DFT results

Crystal, System, measured, Theory, Effective mass of electrons [m_0]
Hf2TeSeS2, "two-dimensional (2D) nanosheet, in-plane εxx = εyy = +1%", -, PBEsol, 0.37
high quartz (silica), -, "SiO2 (amorphous): electron mass 0.5 m_e (film, tunnelling effective mass, thermally grown thin oxide, Fowler-Nordheim tunnelling)", PBE+D3(BJ), 0.52